Compound	Symmetry	System	Functional	Result
In2Al4N5P	P3m1	+0.5% biaxial strain in the (0001) plane	PET-MAD-S 1.6 (machine-learned potential)	E_strained − E_unstrained 0.575 meV per atom; average of the two in-plane principal stresses (tension taken as positive) 1.364 GPa
SnSi3O8	Cmmm	-1.6% uniaxial strain along [001]	rigid-ion Morse (force field)	E_strained − E_unstrained 2.985 meV per atom; uniaxial stress (+ tensile, − compressive) -6.623 GPa